Task: estimate the transition-state theory on r2SCAN+rVV10 result for bis(ethylcyclopentadienyl)ruthenium adsorbed on a full inhibitor layer of acetic acid (bound by AcOH + OH* → C2H3O2* + H2O; 5.4 per nm²), less one molecule per cell, on amorphous Al2O3 with 7.2 OH/nm² (A = 1.11 nm², P = 10 Pa) (remark: not checked against measurements; one patch of a glass that a learned potential made; the reference layer relaxed to a lower form; the slab has a lower form; with estimated vibrations).
Answer: log10(θ) at adsorption-desorption equilibrium for the intact molecule, 250 °C, reactions ignored -7.0

Q: What does transition-state theory on HSE06-D3(BJ)//r2SCAN+rVV10 give for tris(acetylacetonato)iridium adsorbed on a full inhibitor layer of (dimethylamino)trimethylsilane (bound by SiMe3(NMe2) + H* → SiC3H9* + C2H7N; 2.8 per nm²) on amorphous SiO2 with 4.1 OH/nm² (A = 1.45 nm², P = 10 Pa) (remark: not checked against measurements; crowded by its periodic images; one patch of a glass that a learned potential made; the slab has a lower form; with estimated vibrations)?
A: The log10(θ) at adsorption-desorption equilibrium for the intact molecule, 250 °C, reactions ignored is -6.6.

Task: estimate the transition-state theory on r2SCAN+rVV10 result for tetrakis(dimethylamido)zirconium adsorbed on a full inhibitor layer of butanethiol (bound by BuSH → C4H9S* + ½ H2; 6.1 per nm²), less one molecule per cell, on bare Cu(111) (1.48 nm² cell, gas at 10 Pa) (remark: not checked against measurements; with estimated vibrations).
Answer: log10(θ) at adsorption-desorption equilibrium for the intact molecule, 250 °C, reactions ignored -9.3

Task: estimate the transition-state theory on rev-vdW-DF2//r2SCAN+rVV10 result for MoCl5 adsorbed on a full inhibitor layer of pivalic acid (bound by tBuCOOH + NH2* → C5H9O2* + NH3; 3.4 per nm²) on amorphous Si3N4 film surface with NH2 and NH site densities of 4.3 and 4.3 nm⁻², respectively (A = 1.16 nm², P = 10 Pa) (remark: not checked against measurements; one patch of a glass that a learned potential made; the slab has a lower form; with estimated vibrations).
Answer: log10(θ) at adsorption-desorption equilibrium for the intact molecule, 400 °C, reactions ignored -9.9

Q: What does transition-state theory on rev-vdW-DF2//r2SCAN+rVV10 give for MoOCl4 adsorbed on a full inhibitor layer of acetic acid (bound by AcOH → C2H3O* + O* + ½ H2; 3.9 per nm²), less one molecule per cell, on bare Mo(110) surface (A = 1.54 nm², P = 10 Pa) (remark: not checked against measurements; with estimated vibrations)?
A: The log10(θ) at adsorption-desorption equilibrium for the intact molecule, 400 °C, reactions ignored is 0.0.

Q: What does transition-state theory on optB88-vdW//r2SCAN+rVV10 give for HfI4 adsorbed on a full inhibitor layer of acetylacetone (enol) (bound by Hacac → C5H7O2* + ½ H2; 2.5 per nm²) on bare Ru(0001) surface (A = 1.57 nm², P = 10 Pa) (remark: not checked against measurements; with estimated vibrations)?
A: The log10(θ) at adsorption-desorption equilibrium for the intact molecule, 250 °C, reactions ignored is -6.4.

Q: What does transition-state theory on optB88-vdW//r2SCAN+rVV10 give for bis(tert-butylimido)bis(dimethylamido)molybdenum adsorbed on a full inhibitor layer of (dimethylamino)trimethylsilane (bound by SiMe3(NMe2) → SiC5H14N* + ½ H2; 2.0 per nm²), less one molecule per cell, on bare W(110) surface (A = 1.48 nm², P = 10 Pa) (remark: not checked against measurements; the inhibitors move aside, over an unknown barrier; with estimated vibrations)?
A: The log10(θ) at adsorption-desorption equilibrium for the intact molecule, 250 °C, reactions ignored is 0.0.

Q: What does transition-state theory on optB88-vdW//r2SCAN+rVV10 give for tetrakis(dimethylamido)hafnium adsorbed on a full inhibitor layer of butylamine (bound by BuNH2 + OH* → C4H10N* + H2O; 4.2 per nm²) on amorphous HfO2 with 6.7 OH/nm² (A = 1.19 nm², P = 10 Pa) (remark: not checked against measurements; one patch of a glass that a learned potential made; with estimated vibrations)?
A: The log10(θ) at adsorption-desorption equilibrium for the intact molecule, 250 °C, reactions ignored is -6.2.

Task: estimate the transition-state theory on optB88-vdW//r2SCAN+rVV10 result for hydridodimethylaluminium adsorbed on bare TiN(100) (1.16 nm² cell, gas at 10 Pa) (remark: not checked against measurements).
Answer: log10(θ) at adsorption-desorption equilibrium for the intact molecule, 250 °C, reactions ignored 0.0